We ran GGA-PBEsol on orthorhombic Ag1 Co6 Ir4 Rh1 (Fmm2, no. 42) and found that its average distance between Rh and its 12 nearest neighbours is 2.612 Å. When orthorhombic Co2 Ni1 Rh1 Ru2 (Pmm2, no. 25) is calculated with GGA-PBEsol, the average distance between Rh and its 12 nearest neighbours is 2.604 Å. When monoclinic Co1 Ni6 Rh1 Ru8 (Cm, no. 8) is calculated with r²SCAN, the average distance between Rh and its 12 nearest neighbours is 2.616 Å and the average distance between Co and its 12 nearest neighbours is 2.602 Å.